Calculated properties

Zr-doped SrTiO3 perovskite (1 Zr replacing Ti per 4 f.u.), P1 phase, (110) film, biaxial strain of -2%, a ≤ b in pseudocubic notation; DFT-LDA (remark: not checked against measurements; for one orientation of the dopants); lattice parameter a: 3.890 Å; b-axis lattice constant: 3.913 Å; cell parameter along the c axis: 3.830 Å; volume per formula unit: 58.25 Å^3; ⟨B–X–B⟩ angle (B = octahedral cation, X = bridging anion): 163.5 degrees; maximum lattice angle deviation from 90°: 2.1 degrees